DFT results

[r2SCAN+rVV10] SnInSiN3 in P3m1: volume = 14 Å³/atom
[DFT-r2SCAN] NaSbO3 (sodium antimonate) in C2/c, (100)-oriented surface: ionization energy = 5.7 eV
[DFT-r2SCAN] AgFeS2 (silver iron sulfide) in Pna21: net moment = 0.0 μB/atom
[DFT-r2SCAN] Ru3Ge in P63/mmc: density = 11.27 g/cm³, energy above competing phases = 251 meV/atom, cohesive energy = 5.58 eV/atom, states at Fermi level = 0.66 per eV per atom